DFT results

* BaAgSb [I41md], (100) surface, 9.4 Å film: r2SCAN+SOC (remark: doubtful: it includes the strain energy of another functional's geometry) γ_surf 0.78 J/m²
* CaPd2Au4 [I4/mmm], (101) surface, 4.2 Å film: r2SCAN+SOC (remark: doubtful: it includes the strain energy of another functional's geometry) γ_surf 1.28 J/m²
* HfZrN(11-20) slab [P3m1], d_slab = 14.5 Å: mBEEF (remark: doubtful: it includes the strain energy of another functional's geometry) γ_surf 1.98 J/m²
* Mg2La3Au3Sn(010) slab [Amm2], d_slab = 6.5 Å: BEEF-vdW (remark: doubtful: it includes the strain energy of another functional's geometry) γ_surf 1.04 J/m²
* NbPt4Pd2 [C2/m], (100) surface, 8.7 Å film: HSE06 hybrid DFT (remark: doubtful: it includes the strain energy of another functional's geometry) γ_surf 1.97 J/m²
* Zr4IrGa [I422], (100) surface, 16.5 Å film: r2SCAN+SOC γ_surf 2.04 J/m²
* MoRh2Cu(100) slab [I4/mmm], d_slab = 5.8 Å: GGA-PBEsol γ_surf 2.85 J/m²
* V3GaC [Cmcm], (110) surface, 5.7 Å film: r2SCAN+SOC (remark: doubtful: it includes the strain energy of another functional's geometry) γ_surf 2.88 J/m²
* SrGa2Si2(11-20) slab [P-3m1], d_slab = 4.2 Å: MS-PBEl (remark: doubtful: it includes the strain energy of another functional's geometry) γ_surf 0.64 J/m²
* Na3GaI4 [I4/mmm], (100) surface, 6.4 Å film: r2SCAN meta-GGA γ_surf 0.11 J/m²
* AgCu4(110) slab [P4/nmm], d_slab = 7.6 Å: HSE06 hybrid DFT (remark: doubtful: it includes the strain energy of another functional's geometry) γ_surf 1.19 J/m²
* ZrTa2Nb3 [P4/mmm], (110) surface, 9.3 Å film: r2SCAN meta-GGA γ_surf 2.11 J/m²
* CsKPdH2(110) slab [I4mm], d_slab = 6.0 Å: MACE-MPA-0 (machine-learned potential) γ_surf 0.21 J/m²
* BiAsS3(001) slab [Pnma], d_slab = 19.5 Å: HSE06 hybrid DFT γ_surf 0.11 J/m²
* epsilon-Cu3Sn [Pmmn], (001) surface, 4.8 Å film: r2SCAN+SOC γ_surf 0.81 J/m²
* Cu2SnP2(11-20) slab [P-3m1], d_slab = 5.7 Å: GGA-PBEsol γ_surf 0.90 J/m²
* NiAuSnSb(11-20) slab [P3m1], d_slab = 8.2 Å: GGA-PBEsol γ_surf 0.95 J/m²
* LaRhNiSnSb(100) slab [P4/nmm], d_slab = 6.6 Å: r2SCAN+rVV10 (remark: doubtful: it includes the strain energy of another functional's geometry) γ_surf 1.39 J/m²
* Fe5As(010) slab [Cmmm], d_slab = 11.8 Å: BEEF-vdW (remark: doubtful: it includes the strain energy of another functional's geometry) γ_surf 2.71 J/m²
* Ti2Nb3N5(110) slab [I4/mmm], d_slab = 6.5 Å: SevenNet-0 (machine-learned potential) γ_surf 0.86 J/m²
* Ba2AuSe [Pmmn], (100) surface, 9.1 Å film: DFT-LDA (remark: doubtful: it includes the strain energy of another functional's geometry) γ_surf 0.71 J/m²
* K4MgCdSn2(11-20) slab [P-6m2], d_slab = 7.8 Å: GGA-PBEsol γ_surf 0.36 J/m²
* YScIrNi(110) slab [F-43m], d_slab = 6.9 Å: r2SCAN meta-GGA γ_surf 1.46 J/m²
* YbPb [P4/mmm], (101) surface, 11.0 Å film: r2SCAN meta-GGA γ_surf 0.63 J/m²
* Mo3Ge2Si4 [I4/mmm], (001) surface, 11.9 Å film: GGA-PBEsol γ_surf 2.63 J/m²
* Sc3Ru2PdIn3(10-10) slab [P-62m], d_slab = 19.8 Å: r2SCAN meta-GGA γ_surf 1.40 J/m²
* SrCa2Au3 [P4/mmm], (110) surface, 10.3 Å film: HISS (remark: doubtful: it includes the strain energy of another functional's geometry) γ_surf 0.56 J/m²
* La3Al4Ge2(010) slab [C2/m], d_slab = 4.3 Å: r2SCAN meta-GGA (remark: doubtful: it includes the strain energy of another functional's geometry) γ_surf 1.16 J/m²
* CoPd2Ni(11-20) slab [R3m], d_slab = 4.0 Å: DFT-LDA (remark: doubtful: it includes the strain energy of another functional's geometry) γ_surf 2.60 J/m²
* W4Mo(100) slab [I4/m], d_slab = 10.6 Å: r2SCAN+rVV10 γ_surf 4.28 J/m²
* V3W6Cr2 [C2/m], (110) surface, 8.5 Å film: r2SCAN+rVV10 (remark: doubtful: it includes the strain energy of another functional's geometry) γ_surf 3.87 J/m²
* In2Ga2BAs5(100) slab [I-4m2], d_slab = 5.9 Å: optB88-vdW (remark: doubtful: it includes the strain energy of another functional's geometry) γ_surf 0.65 J/m²